{"compound": "Sr2RhPt3Si4", "space_group": "P-4m2", "method": "DFT (PBEsol)", "average volume per atom [Å3/atom]": 17.7}
{"compound": "NiAl2Cu5", "space_group": "Pmmm", "method": "PET-OMat-S (machine-learned potential)", "average volume per atom [Å3/atom]": 12.3}